DFT results

Compound & Space group & System & Theory & Remark & Result \\
\hline
MoIrSi (molybdenum iridium silicide) & Pnma & gallium-for-silicon substitution, 1 out of 8 & LDA & doubtful: it includes the strain energy of another functional's geometry & substitution energy E_sub 1.6 eV \\
KNaHg2Br6 (potassium sodium mercury bromide) & R-3 & (11-20) facet, 3.6 Å thick film & HSE12+SOC & - & E_vac − E_CBM 3.0 eV \\
CuSbSnS4 & Imma & neutral interstitial hydrogen atom, relative to the pure elements, supercell of 28 atoms & PET-OMat-S (machine-learned potential) & - & ΔEf 0.4 eV \\
Au4Cu3In & Fmmm & - & r2SCAN & - & ρ 14.39 g/cm3; average nearest-neighbour interatomic distance 2.707 Å; mean interatomic distance between indium and its 12 nearest neighbouring atoms 2.887 Å \\